Simulation summary

Q: What does r2SCAN meta-GGA give for ScRuIrAl (#216)?
A: The formation enthalpy is -0.9 eV per atom.

Task: estimate the r2SCAN meta-GGA result for TaPdPt (#40).
Answer: formation enthalpy -0.7 eV per atom

Task: estimate the r2SCAN meta-GGA result for Th$_3$AgC (#63).
Answer: formation enthalpy -0.2 eV per atom

Q: What does r2SCAN meta-GGA give for Hf$_2$ON$_2$ (#9)?
A: The formation enthalpy is -2.4 eV per atom.

Task: estimate the r2SCAN+rVV10 result for Ba$_3$Pd$_4$Sb$_4$ (#47).
Answer: formation enthalpy -0.9 eV per atom

Task: estimate the r2SCAN meta-GGA result for Ni$_2$NbIn (#225).
Answer: formation enthalpy -0.2 eV per atom

Q: What does r2SCAN+U give for NiV$_2$O$_6$·4H$_2$O (#15)?
A: The formation enthalpy is -1.5 eV per atom.

Task: estimate the r2SCAN+rVV10 result for Sc$_2$S$_3$ (#164).
Answer: formation enthalpy -2.1 eV per atom
As measured, Sc2S3 (Fddd) has a formation enthalpy of -1171.5 kJ/mol (298 K).